DFT results

## In-Ga-O in the amorphous phase (In:Ga at. ratio 2:1), H atom (neighbours Ga at 1.67 Å (which has 4 O), In at 2.06 Å (5 O); nearest O at 2.55 and 2.74 Å; H at 2.26 Å) at an O vacancy holding two H (charge 0; as two H on metals; the missing O was bonded to 1 In and 2 Ga; nearest metals Ga at 1.9 Å, Ga at 2.0 Å, In at 2.5 Å, In at 3.1 Å and In at 3.3 Å)
DFT-r2SCAN results
remark: such values missed their lab check, which had only other elements; a learned potential made the glass
quadrupole coupling C_Q of ²H: 0.072 MHz
field-gradient asymmetry η: 0.07